## β-(In$_{x}$Ga$_{1-x}$)$_{2}$O$_{3}$ (x = 0.125)–β-Al$_{1.25}$In$_{0.5}$Ga$_{0.25}$O$_{3}$ heterointerface, coherently strained to (010)-oriented β-Al$_{0.25}$In$_{0.5}$Ga$_{1.25}$O$_{3}$
a dielectric-dependent hybrid with spin–orbit coupling results
remark: this method failed a lab check: barrier for holes
hole barrier from β-In$_{0.25}$Ga$_{1.75}$O$_{3}$ into β-Al$_{1.25}$In$_{0.5}$Ga$_{0.25}$O$_{3}$: 0.112 eV

## interface between PdSn and AlGaAs$_{2}$ (001)
r²SCAN with HSE06 band edges results
remark: this method failed its lab check
electron Schottky barrier: 1.00 eV
hole Schottky barrier: 0.74 eV

## Y$_{0.6}$Mg$_{0.4}$O$_{1.3}$/4H-SiC
dielectric-dependent PBE0 results
remark: a learned potential made the glass
calculated insulator bandgap E$_{g}$: 5.578 eV

## In (101)/Ta-terminated Ta$_{2}$N (0001)
r²SCAN+rVV10 results
interfacial cleavage energy: 3.04 J/m²
work of adhesion (lesser of the work of separation and twice the metal surface energy): 1.03 J/m²
θ$_{c}$: 0 °
separation between the metal and substrate slabs: 2.39 Å

## P21/m MoTe2(001) on C2/m As2Te3(001)
r²SCAN+rVV10 results
shortest interatomic distance across the interface: 3.35 Å
interface dipole potential step ΔV: 0.07 eV

## TiO$_{2}$ (112) (I4$_{1}$/amd)/face-centered cubic Pt (100) stack
r²SCAN+rVV10 results
remark: it rests on a soft mode; this method missed its lab check
out-of-plane static dielectric constant of the film: 46.8

## crystalline Hf$_{3}$AlN$_{4}$/Al$_{2}$O$_{3}$ gate stack, interfacial oxygen 4.5 nm⁻²
DFT-r2SCAN results
remark: a learned potential made the glass
vacuum work function of the separated metal slab: 5.394 eV

## β-Al$_{x}$In$_{1-x}$GaO$_{3}$ (x = 0.5)–β-(Al$_{x}$Ga$_{1-x}$)$_{2}$O$_{3}$ (x = 0.25) heterointerface, coherently strained to (010)-oriented β-Ga$_{2}$O$_{3}$
a dielectric-dependent hybrid with spin–orbit coupling results
remark: this method failed a lab check: barrier for holes
hole barrier from β-Al$_{0.5}$In$_{0.5}$GaO$_{3}$ into β-Al$_{0.5}$Ga$_{1.5}$O$_{3}$: 0.158 eV